With HSE06+SOC, we obtain for electrons as charge carriers in BaO$_{2}$ [Cmce] a Seebeck coefficient S at T = 900 K and doping concentration 1e+18 cm⁻³ of -777 μV/K, a Seebeck coefficient S at T = 900 K and doping concentration 1e+19 cm⁻³ of -578 μV/K, a Seebeck coefficient S at T = 900 K and doping concentration 1e+20 cm⁻³ of -380 μV/K and a Seebeck coefficient S at T = 900 K and doping concentration 1e+21 cm⁻³ of -185 μV/K.

Calculations on ZnSnWO6 [P-31c] with r2SCAN yield a Fröhlich polaron constant α of conduction electrons of 2.68, an electron polaron binding energy of 197 meV, a conduction-band polaron mass of 2.4 m0 and an effective longitudinal optical phonon frequency of 70 meV.

With HSE06+SOC, we obtain for hole transport in Ca$_{3}$ZnO$_{4}$ [Pmn2$_{1}$] a Seebeck coefficient S at T = 300 K and doping concentration 1e+18 cm⁻³ of 751 μV/K, a Seebeck coefficient S at T = 300 K and doping concentration 1e+19 cm⁻³ of 552 μV/K, a Seebeck coefficient S at T = 300 K and doping concentration 1e+20 cm⁻³ of 354 μV/K and a Seebeck coefficient S at T = 300 K and doping concentration 1e+21 cm⁻³ of 152 μV/K.

With r²SCAN+rVV10, we obtain for Sr$_{5}$CaS$_{6}$ [C2/m] a phonon cut-off frequency ν$_{max}$ of 305 cm-1, a highest long-wavelength LO phonon frequency ω$_{LO}$ of 305 cm-1, an arithmetic mean of the phonon frequencies of 169 cm-1, a Θ$_{D}$ from the first moment of the phonon DOS of 324 K, a largest phonon band gap of 0 cm-1 and a zero-point energy (ZPE) of 31.4 meV/atom.

Calculations on Bi$_{3}$ScO$_{7}$ [C222$_{1}$] with r²SCAN+SOC (remark: The undoped crystal's own electrons and holes change the coefficient by 10 μV/K or more up to 10²⁰ per cm³ at 300 K, up to 10²¹ at 600 K and up to 10²¹ at 900 K, and the second set's often at heavier doping and lower temperature too. Those values, of which some even have their sign reversed, hang on the overlap, and on giving electrons and holes the same relaxation time. r2SCAN can close a real gap. HSE06 gives these bands a gap of 0.12 eV) yield an intrinsic c-axis conductivity normalised by the relaxation time τ at 300 K of 1.4 ×10¹⁸ per Ω m s, an intrinsic c-axis conductivity normalised by the relaxation time τ at 600 K of 3.4 ×10¹⁸ per Ω m s and an intrinsic c-axis conductivity normalised by the relaxation time τ at 900 K of 6.4 ×10¹⁸ per Ω m s.

Calculations on Ag2SnGeS4 [Pmn21] with r2SCAN yield a frequency ω of the strongest infrared-active mode of 368 cm-1, an intensity of the strongest IR band of 957 km/mol, a total intensity of the IR-active modes of 3008 km/mol and a highest polar LO phonon frequency of 405 cm-1.

With r2SCAN, we obtain for Bi2Cu2O2TeS [P4mm] (remark: signs depend on the cell's orientation) a piezoelectric coefficient e15 of 0.81 C m⁻², a piezoelectric coefficient e31 of 0.85 C m⁻² and a piezoelectric coefficient e33 of 1.50 C m⁻².

With r2SCAN, we obtain for GaAl$_{3}$N$_{4}$ [Pmn2$_{1}$] a per-axis u$_{rms}$ of N at T = 0 K of 4.8 pm, a per-axis u$_{rms}$ of N at T = 300 K of 5.8 pm, a per-axis u$_{rms}$ of Al at T = 0 K of 4.1 pm, a per-axis u$_{rms}$ of Al at T = 300 K of 5.5 pm, a per-axis u$_{rms}$ of Ga at T = 0 K of 3.4 pm and a per-axis u$_{rms}$ of Ga at T = 300 K of 5.5 pm.

With r²SCAN+U and HSE06, we obtain for LaTi$_{3}$O$_{7}$ [P2$_{1}$/m] an ε$_{∞}$ of 6.02, an ε$_{ionic}$ of 30.0, a n of 2.45, a birefringence of 0.350, an optical reflectivity at photon energies below E$_{g}$ of 0.177 and an optical polarizability of 19.7 Å³ per formula unit.

With r²SCAN+SOC, we obtain for MgCd$_{3}$Se$_{4}$ [P$\bar{4}$3m] an intrinsic thermopower at 900 K with a scattering rate proportional to the density of states of -820 μV/K.

Calculations on BaCaCrF$_{7}$ [P2/c] with r²SCAN+U and HSE06 yield a highest polar LO phonon frequency of 625 cm-1.

With r2SCAN, we obtain for L10 NiCu a coefficient of thermal expansion (CTE) in the a direction at 300 K of 11.7 10⁻⁶/K, an axial thermal expansivity (1/b)(db/dT) at 300 K of 11.7 10⁻⁶/K and an α$_{c}$(300 K) of 15.7 10⁻⁶/K.

With r²SCAN+SOC, we obtain for electrons as charge carriers in Ca$_{4}$MgF$_{10}$ [I4/m] a Seebeck coefficient S at T = 600 K and doping concentration 1e+18 cm⁻³ of -511 μV/K, a Seebeck coefficient S at T = 600 K and doping concentration 1e+19 cm⁻³ of -314 μV/K and a Seebeck coefficient S at T = 600 K and doping concentration 1e+20 cm⁻³ of -136 μV/K.

With r²SCAN+rVV10, we obtain for VP$_{2}$S$_{6}$ [P1] (absolute temperature 600 K) a median free path ℓ of the phonons that carry heat of 25 nm, a median heat-carrier speed of 3.1 km s⁻¹ and a median lifetime of heat-carrying phonons of 7.5 ps.

With HSE06+SOC, we obtain for electrons as charge carriers in Ba$_{2}$Ca$_{2}$P$_{2}$S [I4/mmm] a Seebeck coefficient S at T = 900 K and doping concentration 1e+18 cm⁻³ of -534 μV/K, a Seebeck coefficient S at T = 900 K and doping concentration 1e+19 cm⁻³ of -345 μV/K and a Seebeck coefficient S at T = 900 K and doping concentration 1e+20 cm⁻³ of -165 μV/K.

Calculations on n-type carriers in TbCu4In [F-43m] with r²SCAN+SOC (remark: The undoped crystal's own electrons and holes change the coefficient by 10 μV/K or more up to 10²⁰ per cm³ at 300 K, up to 10²⁰ at 600 K and up to 10²⁰ at 900 K, and the second set's often at heavier doping and lower temperature too. Those values, of which some even have their sign reversed, hang on the overlap, and on giving electrons and holes the same relaxation time. r2SCAN can close a real gap. In the DFT code and without spin-orbit coupling, HSE06 gives these bands no gap) yield a maximum PF/τ at 300 K of 8.2 ×10¹⁰ W/(m K² s), a maximum PF/τ at 600 K of 29 ×10¹⁰ W/(m K² s) and a maximum PF/τ at 900 K of 55 ×10¹⁰ W/(m K² s).